Calculated properties

1. YTi(PO4)2 (C2): r2SCAN+U electron mass (normal to the bc plane) 8.1 m_e, electron mass (along b) 12 m_e
2. Cs3Hf2P5S18 (Cc): r2SCAN+rVV10 electron mass (along b) 1.6 m_e, electron mass (along a) 1.8 m_e
3. Cd₃K₂Te₄ (#62): r2SCAN+rVV10 electron mass (along c) 0.18 m_e, electron mass (along a) 0.19 m_e, electron mass (along b) 0.22 m_e
4. C₅H₆Br₂S₅ (#2): r2SCAN+rVV10 electron mass (along b) 0.35 m_e, electron mass (at 15° from the normal to the bc plane) 43 m_e
5. Rb2Co3Se4 (Fmmm): r2SCAN+rVV10 electron mass (along a) 0.85 m_e, electron mass (along b) 2.2 m_e, electron mass (along c) 14 m_e
6. CaKBr₃ (#63): r2SCAN+rVV10 electron mass (along a) 0.45 m_e, electron mass (along b) 0.99 m_e, electron mass (along c) 1.9 m_e
7. Ba2TaN3 (Cmce): DFT-r2SCAN electron mass (along a) 0.58 m_e, electron mass (along c) 0.74 m_e, electron mass (along b) 2.0 m_e
8. RhSrRbF₆ (#74): DFT-r2SCAN electron mass (along a) 0.93 m_e, electron mass (along c) 5.8 m_e, electron mass (along b) 8.7 m_e